Simulation summary

We ran r2SCAN+rVV10 on Ac5InAs4 (Cmcm) and found that its magnetic moment per atom is 0.00 Bohr magnetons per atom.